Computed values

Crystal; Symmetry; Case; Theory; Result
AgCo3NbNi; R3m, no. 160; -0.75% (0001) biaxial strain; DFT (r2SCAN); "density of states within about 0.2 eV of the Fermi level 0.784 states/eV per atom; spin polarisation near the Fermi level -30.01 %; largest spin moment on one atom 1.644 μB; energy relative to the unstrained cell 1.850 meV/atom; mean in-plane stress, positive in tension -3.195 GPa"
PtRhW; I4mm, no. 107; -; vdW-DF3-opt1; "density of states within about 0.2 eV of the Fermi level 0.743 states/eV per atom; mean Fermi velocity 5.110 10⁵ m/s"
Pt3Ru2; R-3m, no. 166; ε_biax = +2.4% in the (0001) plane, all other strains zero; DFT-LDA; density of states within about 0.2 eV of the Fermi level 1.170 states/eV per atom
Au4GePd4; I4/mmm, no. 139; -; DFT (PBEsol); "density of states within about 0.2 eV of the Fermi level 0.407 states/eV per atom; shear modulus (Hill average) 38.39 GPa; Young's modulus (Hill average) 107.3 GPa; elastic constant C11 270.5 GPa; elastic constant C12 121.7 GPa; elastic constant C13 150.7 GPa"
Al4InN4Sb; R3m, no. 160; -; DFT (PBEsol); density of states within about 0.2 eV of the Fermi level 0.097 states/eV per atom
NbNi6Al; P-6m2; -; DFT-LDA; density of states within about 0.2 eV of the Fermi level 0.392 states/eV per atom
ZrTe2; R-3m; -; r²SCAN+rVV10; "density of states within about 0.2 eV of the Fermi level 0.214 states/eV per atom; mean Fermi velocity 4.323 10⁵ m/s"
AlB4PSb4; R3m, no. 160; -; BLYP; density of states within about 0.2 eV of the Fermi level 0.140 states/eV per atom
Ag2Ga2S3Se; R3m, no. 160; constrained to the In2Ga2S3Se lattice; rVV10; density of states within about 0.2 eV of the Fermi level 0.432 states/eV per atom
GaNaSTe; P-3m1, no. 164; -; vdW-DF3-opt2; density of states within about 0.2 eV of the Fermi level 0.719 states/eV per atom
Bi2SSc3; Immm, no. 71; -; DFT-LDA; density of states within about 0.2 eV of the Fermi level 0.412 states/eV per atom
Cu3Ni; I4/mmm, no. 139; -; AM05; "density of states within about 0.2 eV of the Fermi level 0.469 states/eV per atom; mean Fermi velocity 5.355 10⁵ m/s"
InNi6Sb; P-6m2, no. 187; -; hybrid DFT (HSE06); density of states within about 0.2 eV of the Fermi level 0.348 states/eV per atom
GaInPSb; R3m, no. 160; uniaxial [0001] strain of +2.4%; r²SCAN+rVV10; "density of states within about 0.2 eV of the Fermi level 0.065 states/eV per atom; energy relative to the unstrained cell 5.194 meV/atom; uniaxial stress, positive in tension 2.516 GPa"
Cu4RuTi; F-43m, no. 216; -; DFT (PBEsol); "density of states within about 0.2 eV of the Fermi level 1.051 states/eV per atom; shear modulus (Hill average) 54.61 GPa; Young's modulus (Hill average) 149.8 GPa; elastic constant C11 312.6 GPa; elastic constant C12 135.9 GPa; elastic constant C44 39.16 GPa"
MoPtRhTa; Pmmm, no. 47; -; MN12-SX; "density of states within about 0.2 eV of the Fermi level 0.313 states/eV per atom; mean Fermi velocity 9.233 10⁵ m/s"